DFT results

CoAg [P4/mmm] by GGA-PBEsol (remark: doubtful: the cell and its end members may not have kept one structure) → mixing energy relative to Ag and Co in the Fm-3m structure 461.2 meV/atom